Simulation summary

compound & symmetry & case & functional & result \\
\hline
Mn$_{2}$Cl$_{2}$BrI & Cm, no. 8 & neutral vacancy on the Cl sublattice (site 1 of 2), 24-atom cell & hybrid DFT (HSE06) & total spin magnetic moment of the cell 1 Bohr magnetons; largest on-site spin moment 4.630 Bohr magnetons \\
Ca$_{3}$Zn$_{2}$Ga intermetallic & P$\bar{3}$m1, no. 164 & - & DFT (r2SCAN) & density of states within about 0.4 eV of the Fermi energy 0.522 states/eV per atom \\